ZrAuZn intermetallic [I4mm] was studied in DFT (r2SCAN), where its lowest optical phonon frequency at Γ (imaginary shown as negative) equals 116.7 1/cm.

Within DFT (PBEsol), CsIO3 [R3m] is found to have a lowest optical phonon frequency at Γ (imaginary shown as negative) of 81.14 1/cm, a directionally averaged lattice thermal conductivity κ_L at 300 K of 1.152 W/(m·K), a κ_L (⊥ c, 300 K) of 1.206 W/(m·K), a lattice thermal conductivity κ_L along c at 300 K of 1.042 W/(m·K) and an orientation-averaged phonon thermal conductivity at 300 K for isotopically pure material of 1.154 W/(m·K).

B3Al2P2Sb3 [R3m] was studied in DFT (r2SCAN), where its lowest optical phonon frequency at Γ (imaginary shown as negative) equals 63.68 1/cm.

Measurements on HfO2 (phase not stated) find a thermal conductivity of 1.7 W/(m K). Within DFT (r2SCAN), ferroelectric orthorhombic HfO2 is found to have a lowest optical phonon frequency at Γ (imaginary shown as negative) of 122.0 1/cm, a directionally averaged lattice thermal conductivity κ_L at 300 K of 11.27 W/(m·K) and an orientation-averaged phonon thermal conductivity at 300 K for isotopically pure material of 11.30 W/(m·K).

ZrNi6Al intermetallic [P4/mmm] was studied in HISS, where its lowest optical phonon frequency at Γ (imaginary shown as negative) equals 142.7 1/cm.

Within PET-MAD-S 1.6 (machine-learned potential), BaLa2Ag intermetallic [P4mm] is found to have a lowest optical phonon frequency at Γ (imaginary shown as negative) of 45.82 1/cm.

MgHg3S2Te2 [R3m] (+2% biaxial strain in the (0001) plane, other dimensions held) was studied in DFT (r2SCAN), where its lowest optical phonon frequency at Γ (imaginary shown as negative) equals 17.26 1/cm.

Within WC, BeZnS2 [P3m1] is found to have a lowest optical phonon frequency at Γ (imaginary shown as negative) of 108.1 1/cm.

Within DFT (PBEsol), In2Ga2N3As [P3m1] is found to have a lowest optical phonon frequency at Γ (imaginary shown as negative) of 46.76 1/cm.

Within DFT (PBEsol), magnesium lanthanum oxide (MgLa2O4) [Imma] is found to have a lowest optical phonon frequency at Γ (imaginary shown as negative) of -118.4 1/cm, a mean electronic dielectric constant ε_∞ of 4.330 and a directionally averaged long-wavelength refractive index of 2.081.

cubic perovskite BaCrO3 [Pm-3m] was studied in MACE-MPA-0 (machine-learned potential) (remark: not the ground state), where its lowest optical phonon frequency at Γ (imaginary shown as negative) equals 52.08 1/cm.

CsKLi2ZrSe4 [P2] (-3% uniaxial strain along [100], other dimensions held) was studied in DFT (PBEsol), where its lowest optical phonon frequency at Γ (imaginary shown as negative) equals 31.36 1/cm, its mean electronic dielectric constant ε_∞ equals 4.349 and its directionally averaged long-wavelength refractive index equals 2.085.